Crystal & Symmetry & System & Method & Ionization potential [eV] \\
\hline
Ge3(PO4)F3 & R3, #146 & (11-20)-oriented surface, GeF-terminated, with O beneath, from the bulk band edges & HSE & 7.95 \\
Ba7Sn(BO3)6 & R-3 & (11-20) surface, ending in half a plane of Ba2O2 over Ba, from the bulk band edges & HSE & 4.56 \\
BaCu2O3 (barium copper oxide) & Cmmm, #65 & (111)-oriented surface, O-terminated, with Cu beneath, from the bulk band edges & r²SCAN & 4.29 \\
LaTa3O9 (lanthanum tantalum oxide) & Pnma, #62 & (100)-oriented surface, Ta2O3-terminated, with O beneath, from the bulk band edges & HSE & 6.72 \\